Compound; Symmetry; Case; Theory; Result
(1 1 0) CsCl-type LiMg surface; -; 14.5 Å film; MEAM (force field); surface energy 0.58 J/m2
ordered Ga₀.₅Al₀.₅P; P4̄m2, No. 115; neutral aluminum on the gallium site, 32-atom cell; GGA-PBE; "mean outward shift of the defect site's first shell of neighbours -0.006 Å; largest shift of a host atom 0.006 Å"
(112̄0) PbSn₄S₃Te₂ surface; R3m, No. 160; 4.3 Å film; PET-OMAD-S (machine-learned potential); surface energy 0.22 J/m2
PbSb2O6; P-31m; -; SevenNet-0 (machine-learned potential); "shear modulus (Hill average) 40.37 GPa; Young's modulus (Hill average) 104.9 GPa; elastic constant C11 196.0 GPa; elastic constant C12 93.37 GPa; elastic constant C13 50.40 GPa; elastic constant C33 89.22 GPa"
SnTiHf₄S₁₂; P1̄, No. 2; 2D form, 1 layer; r2SCAN+D3(BJ); cleavage energy 0.33 J/m2
(112̄0) ordered Cd₀.₅Zn₀.₅Se surface; R3m, No. 160; 8.3 Å film; r²SCAN; "mean distance to the nearest neighbour 2.464 Å; distance between the film's outermost nuclei 6.985 Å; shortest distance between two atoms 2.389 Å"
ScYN₂; -; film, in (100) orientation,, about 8 Å thick ({110} on the underlying cubic axes), with In for the outermost Y; GGA-PBE; "mean distance to the nearest neighbour 2.182 Å; height between the outermost atoms 6.595 Å; distance from a replaced site to the nearest atom of the rest of the film 2.170 Å"
(1 0 0) ordered Ga₀.₂Al₀.₈As surface; Imm2, No. 44; 8.0 Å film; GGA-PBEsol; electron affinity 4.24 eV